Compound  Space group  System  Functional  Result
NiO4Pt  C2/m, No. 12  under biaxial strain of -1% in the (100) plane  PBE+D3(BJ)  E(ε) − E(0) 2.997 meV per atom; mean in-plane stress (negative in compression) -3.962 GPa
N3Ta2Ti  I4/mmm, No. 139  -  rSCAN  theoretical energy band gap 0.00 eV
Cd5PbS3Se3  Cm, No. 8  +1.5% [100]/[010] shear strain  SevenNet-0+D3(BJ) (machine-learned potential)  E(ε) − E(0) 0.076 meV per atom; τ 0.067 GPa
GeN4Si2  Pm, No. 6  P = 20 GPa  DFT (PBE)  average volume per atom 10.4 Å³/atom